Simulation summary

Within DFT (r2SCAN), brittle cleavage on a (111) plane containing an interstitial boron layer in copper (Cu) (Fm-3m, No. 225) (B coverage 4.52 atoms nm⁻² or 1 per 4 primitive 1×1 cells, no net cell charge, cleavage through a 2.06 Å interlayer gap) (remark: not checked against measurements) is found to have an E_seg per B atom (bulk → relaxed cleavage surface, negative values weaken cohesion) of -0.24 eV, a change in relaxed work of separation ΔW_sep/W_sep,0 relative to the pure crystal of -5.5 % and a relaxed work of separation W_sep (both surfaces combined) of 2.97 J m-2.